Q: What does PET-OMAD-S (machine-learned potential) give for HgZn4S3Se2 [R3m]?
A: The E_f is -0.6 eV per atom.

Task: estimate the r2SCAN result for AgCuZnAl [P4mm].
Answer: E_f -0.1 eV per atom

Q: What does PBEsol give for InSbO3 [Pna21]?
A: The E_f is -1.4 eV per atom.

Task: estimate the TPSS result for MgHg2BeTe4 [P-4m2, tetragonal] (remark: doubtful: it includes the strain energy of another functional's geometry).
Answer: E_f -0.3 eV per atom

Q: What does HSE06 give for KScMnCl6 [P312]?
A: The E_f is -2.1 eV per atom.

Task: estimate the r2SCAN result for TiNi2P2 [I4/mmm, tetragonal].
Answer: E_f -0.7 eV per atom

Task: estimate the TM result for NaGaSe2 [I-42d, tetragonal].
Answer: E_f -0.9 eV per atom

Q: What does r2SCAN give for Ca2SnS3 [P-3m1, trigonal]?
A: The E_f is -1.7 eV per atom.

Q: What does vdW-DF3-opt1 give for In2AlGaS2Te2 [Pm, monoclinic]?
A: The E_f is -0.4 eV per atom.

Q: What does optPBE-vdW give for BaMgIn2 [Fm-3m]?
A: The E_f is -0.3 eV per atom.

Task: estimate the PBEsol result for SrIn2P2 [R-3m, rhombohedral].
Answer: E_f -0.6 eV per atom

Q: What does GAM give for ZrNbSi [Ima2, orthorhombic]?
A: The E_f is -1.0 eV per atom.

Task: estimate the SOGGA result for MgPdInSn [P3m1, trigonal].
Answer: E_f -0.3 eV per atom

Task: estimate the vdW-DF-C09 result for CsRb2AuC4N4 [Cc, monoclinic] (remark: doubtful: the cell isn't fully relaxed).
Answer: E_f -0.2 eV per atom

Task: estimate the HSE06 result for V4N2AsSb [P-6m2, hexagonal].
Answer: E_f -0.7 eV per atom

Q: What does BEEF-vdW give for TiPt2Ag [I4/mmm, tetragonal] (remark: doubtful: it includes the strain energy of another functional's geometry)?
A: The E_f is -0.5 eV per atom.